Simulation summary

InSn2Te4 (space group I-42d), (110) surface, 7.4 Å film by DFT (r2SCAN) -> work function φ 4.97 eV
Ta2NbWC3 (tantalum niobium tungsten carbide) (space group R3m, #160), (11-20) surface plane, 7.7 Å film by r²SCAN+SOC -> work function φ 3.99 eV
Zn2InAl2 intermetallic, film with its surfaces parallel to the (100) planes, about 10 Å thick (on the ordered crystal's own axes), with Sn for the outermost In by DFT-PBEsol -> work function φ 4.43 eV
Ba2NiO4 (barium nickel oxide) (space group I4/mmm, #139), (001) surface plane, 6.4 Å film by HISS -> work function φ 4.46 eV